Calculated properties

| Crystal | Case | Theory | Remark | Result |
|---|---|---|---|---|
| beta-silicon nitride | Al–Si complex (Al_Si–Si_N), charge +1, spin 1/2, on the N site with 3 Si at a mean 1.73 Å, about C1 symmetry, nucleus: N with 2 Si at 1.68 to 1.71 Å and 1 Al at 1.79 Å, 2.67 Å from the atom with the most spin | r2SCAN on HSE06 geometries | this charge is never the stable one; in a test radical the isotropic part was over 25% off the all-electron value | ¹⁴N Fermi contact hyperfine constant 29.2 MHz; axial part b of the ¹⁴N hyperfine interaction (A∥ = a_iso + 2b) 5.34 MHz |
| wurtzite aluminum nitride | Li–O complex (Li_Al–O_N), charge +1, spin 1, about Cs symmetry, nucleus: N with 3 Al at 1.89 to 1.92 Å and 1 Li at 2.17 Å, with the most spin, mean of 2 alike | HSE06 | - | ¹⁴N Fermi contact hyperfine constant 9.69 MHz; axial part b of the ¹⁴N hyperfine interaction (A∥ = a_iso + 2b) 17.2 MHz; e²Qq/h (¹⁴N) 5.61 MHz; asymmetry parameter η 0.01; local spin population from Voronoi analysis 0.740 electrons; l = 0 projected spin population in the atom's PAW sphere 0.016 electrons |
| c-boron nitride | C–O complex (C_B–O_N), charge -1, spin 1/2, about Cs symmetry, nucleus: N with 4 B at 1.54 to 1.59 Å, 2.42 Å from the atom with the most spin | DD-PBE0 on HSE06 geometries | - | ¹⁴N Fermi contact hyperfine constant 5.84 MHz; axial part b of the ¹⁴N hyperfine interaction (A∥ = a_iso + 2b) 0.86 MHz; e²Qq/h (¹⁴N) -0.55 MHz; local spin population from Voronoi analysis 0.016 electrons |
| alpha-gallium nitride | Mn–Si complex (Mn_Ga–Si_Ga), charge +1, spin 2, about Cs symmetry, nucleus: N with 1 Mn at 1.94 Å and 3 Ga at 1.95 to 1.98 Å, 1.94 Å from the atom with the most spin | PBEsol on HSE06 geometries | - | ¹⁴N Fermi contact hyperfine constant -0.94 MHz; axial part b of the ¹⁴N hyperfine interaction (A∥ = a_iso + 2b) -0.87 MHz; e²Qq/h (¹⁴N) 0.65 MHz; local spin population from Voronoi analysis 0.022 electrons |
| zinc-blende indium phosphide | N–H complex (N_P–Hᵢ), charge 0, spin 1/2, about C3v symmetry, nucleus: N with 1 H at 1.03 Å and 3 In at 2.23 Å, part of the defect, 3.35 Å from the atom with the most spin | DD-PBE0 on HSE06 geometries | - | ¹⁴N Fermi contact hyperfine constant 55.6 MHz; axial part b of the ¹⁴N hyperfine interaction (A∥ = a_iso + 2b) 3.00 MHz; e²Qq/h (¹⁴N) 0.12 MHz; local spin population from Voronoi analysis 0.059 electrons |